wurtzite GaN [P63mc], Sb on Ga's site, charge +1, spin 1/2, about C3v symmetry, nucleus: Ga with 4 N at 1.92 to 1.97 Å, 3.88 Å from the atom with the most spin, mean of 6 alike by r2SCAN on HSE06 geometries (remark: the isotropic part lacks core polarization; in a test radical the isotropic part was over 25% off the all-electron value) => isotropic hyperfine parameter a(⁶⁹Ga) -2.65 MHz, b(⁶⁹Ga) (axial hf term, A∥ = a + 2b) 0.42 MHz